DFT results

At the r2SCAN with spin-orbit coupling level, TlBi3O4I2 [Amm2] shows a VB-edge spin splitting Δv from r2SCAN of 14 meV, a spin splitting at the bottom of the conduction band with the r2SCAN meta-GGA of 117 meV, a Rashba coupling strength αR at the bottom of the conduction band in r2SCAN of 1.28 eV Å, a r²SCAN single-axis weight of the spin polarisation at the bottom of the conduction band of 58 % and an overall uniaxial spin fraction at the conduction band minimum in r²SCAN of 58 %.